| formula | space group | method | remark | result |
|---|---|---|---|---|
| Ni-Sn compound Ni2Sn | P63/mmc, #194 | MACE-MPA-0 (machine-learned potential) | without LO-TO splitting | highest phonon wavenumber at q = 0 (without LO–TO splitting) 236 1/cm |
| Sc3GeS2 | Immm, #71 | WC | doubtful: it includes the strain energy of another functional's geometry | enthalpy of formation -1.7 eV atom⁻¹ |